First-principles data

TASK predicts that cubic CuAlCr4S8 (space group F-43m, #216) (at 6 GPa) has a net magnetization of 0.86 μB per atom.